Formula  Space group  Case  Functional  Remark  Result
MoSrF6  P-1  -  r2SCAN+U  -  phonon cutoff frequency 664 cm⁻¹; frequency of the uppermost LO branch as q → 0 664 cm⁻¹; centroid of the phonon DOS 267 cm⁻¹; Debye temperature from the mean phonon frequency 512 K; maximum phonon gap 133 cm⁻¹; energy of zero-point lattice vibrations 49.6 meV per atom
SnPtSe  Pca21  -  r²SCAN  -  stiffness coefficient c44 51.8 GPa; stiffness coefficient c55 53.2 GPa; stiffness coefficient c66 52.3 GPa
Mn2FeC6N6  P-31m  -  r2SCAN and HSE06  -  maximum polar LO phonon wavenumber 2108 cm⁻¹
CuBiS2  Pnma  -  HSE  -  ε_∞ 10.6; n 3.26; birefringence Δn 0.179; reflectance R (hν < E_g) 0.281; electronic polarizability volume 15.7 Å³ per formula unit
K3SiTe3  C2/m  -  r2SCAN+rVV10  -  vibrational free energy F_vib at T = 50 K 22 meV per atom; vibrational free energy F_vib at T = 100 K 14 meV per atom; vibrational free energy F_vib at T = 200 K -15 meV per atom; vibrational free energy F_vib at T = 298 K -56 meV per atom; vibrational free energy F_vib at T = 600 K -224 meV per atom; vibrational free energy F_vib at T = 1000 K -506 meV per atom
IrLaGe3  I4mm  -  r2SCAN with spin–orbit coupling  The undoped crystal's own electrons and holes change the coefficient by 10 μV/K or more up to 10²¹ per cm³ at 300 K, up to 10²¹ at 600 K and up to 10²¹ at 900 K, and the second set's often at heavier doping and lower temperature too. Those values hang on the overlap, and on giving electrons and holes the same relaxation time. HSE06 gives these bands no gap  S (undoped, τ ∝ 1/DOS, 300 K) 3 μV/K; S (undoped, τ ∝ 1/DOS, 600 K) 6 μV/K; S (undoped, τ ∝ 1/DOS, 900 K) 8 μV/K
ordered La2Se2.5S0.5  Immm  -  r2SCAN+rVV10  has imaginary modes; without LO-TO splitting  highest-frequency Γ mode without LO–TO splitting 236 cm⁻¹
Mn2CoO6  C2/m  at 600 K  r2SCAN+U+rVV10  -  single-grain lattice thermal conductivity κ_l (a axis, 100 nm grain) 20 W m⁻¹ K⁻¹; lattice thermal conductivity κ_L of an individual 100 nm crystallite along the b axis 49 W m⁻¹ K⁻¹; c-axis κ_ph within one 100 nm crystallite 16 W m⁻¹ K⁻¹
NiCa2Te4O10Cl2  P-1  at 300 K  r2SCAN+U  -  median mean free path (MFP) of heat-conducting phonons 6.7 nm; median v_g of heat-carrying phonons 2.0 km s⁻¹; τ_median of heat-conducting phonons 3.6 ps
Nb3TiO6  R-3  at 600 K  r2SCAN+U  -  upper cut-off frequency enclosing 50% of the integrated spectral thermal conductivity κ(ω) 64 cm⁻¹; upper cut-off frequency enclosing 90% of the integrated spectral thermal conductivity κ(ω) 128 cm⁻¹
ZnBa2Si2S7  C2/c  at 300 K  r2SCAN+rVV10  -  cubic-to-harmonic force ratio in percent at classical thermal displacements 18; four-phonon percentage of the total scattering rate of heat-carrying phonons 6; wave-like tunneling share of κ_L in percent 8
Bi2SrSe4  R-3m  -  r2SCAN+rVV10  -  per-axis rms displacement of Sr atoms from equilibrium at 298 K 0.101 Å; per-axis rms displacement of Bi atoms from equilibrium at 298 K 0.114 Å; per-axis rms displacement of Se atoms from equilibrium at 298 K 0.105 Å
CrAl3Zn2O8  R-3m  -  r2SCAN+U and HSE06  -  maximum polar LO phonon wavenumber 816 cm⁻¹
MnP-type PtGe  Pnma  at 300 K  r²SCAN  metallic, and in good metals electrons carry most of the heat; the lattice part leaves out scattering by electrons, so may be too high  κ_el at 300 K from the Wiedemann–Franz relation 33 W m⁻¹ K⁻¹; lattice contribution to the thermal conductivity 2.4 W m⁻¹ K⁻¹; lattice contribution to thermal conductivity in the isotopically pure limit 2.4 W m⁻¹ K⁻¹; phonon thermal conductivity for a grain size of 100 nm 1.8 W m⁻¹ K⁻¹; thermal diffusivity α (lattice only) 1.0 mm²/s; C_V/V 2.42 MJ/(m³ K); heat-capacity-weighted relative anharmonic linewidth (% of phonon frequency) 2.8
KB21H18  C2  -  r²SCAN  -  refractive index with the optical electric field at polar angle 75° from the z-axis and azimuthal angle 180° from the x-axis 1.673; refractive index n_b (E ∥ b) 1.687; refractive index with the optical electric field at polar angle 15° from the z-axis and azimuthal angle 0° from the x-axis 1.816
SnP2Se6  R3  at 300 K  r2SCAN+rVV10  -  median v_g of heat-carrying phonons along the direction of lowest κ 1.1 km s⁻¹; median phonon lifetime (heat-carrying modes, minimum-κ direction) 28 ps
natrite (Na2CO3)  -  electrons in the conduction band  HSE06 with spin–orbit coupling  -  S (300 K, doping 1e+18 cm⁻³) -431 μV/K; S (300 K, doping 1e+19 cm⁻³) -238 μV/K; S (300 K, doping 1e+20 cm⁻³) -83 μV/K
NbTl3S4  I-43m  electrons in the conduction band  r2SCAN with spin–orbit coupling  -  maximum power factor divided by relaxation time at 300 K with a Seebeck coefficient magnitude of at least 100 μV/K 3.8 ×10¹⁰ W/(m K² s)
Nb4SrO6  P4/mmm  -  r²SCAN  -  formation energy -2.64 eV atom⁻¹
monazite-type SmPO4  -  at 300 K  r²SCAN  -  median mean free path (MFP) of heat-conducting phonons 24 nm; median v_g of heat-carrying phonons 2.8 km s⁻¹; τ_median of heat-conducting phonons 7.0 ps
YOF  Fddd  electrons in the conduction band  HSE06 with spin–orbit coupling  -  S (900 K, doping 1e+18 cm⁻³) -561 μV/K; S (900 K, doping 1e+19 cm⁻³) -364 μV/K; S (900 K, doping 1e+20 cm⁻³) -178 μV/K
Sc2YN3  P-3m1  electrons in the conduction band  r2SCAN with spin–orbit coupling  The undoped crystal's own electrons and holes change the coefficient by 10 μV/K or more up to 10¹⁹ per cm³ at 600 K and up to 10¹⁹ at 900 K, and the second set's often at heavier doping and lower temperature too. Those values hang on the gap, and on giving electrons and holes the same relaxation time. r2SCAN usually makes a gap too narrow. HSE06 gives these bands a gap of 0.91 eV  S (900 K, doping 1e+18 cm⁻³) -124 μV/K; S (900 K, doping 1e+19 cm⁻³) -220 μV/K; S (900 K, doping 1e+20 cm⁻³) -203 μV/K; S (900 K, doping 1e+21 cm⁻³) -70 μV/K
FeBAs2O6  C2/c  -  r2SCAN+U+rVV10  without LO-TO splitting  highest-frequency Γ mode without LO–TO splitting 975 cm⁻¹
ZnCaSrSbAs  Cmc21  -  r2SCAN+rVV10  -  per-axis rms displacement of Sr atoms from equilibrium at 298 K 0.114 Å; per-axis rms displacement of Ca atoms from equilibrium at 298 K 0.104 Å; per-axis rms displacement of Zn atoms from equilibrium at 298 K 0.110 Å; per-axis rms displacement of Sb atoms from equilibrium at 298 K 0.093 Å; per-axis rms displacement of As atoms from equilibrium at 298 K 0.102 Å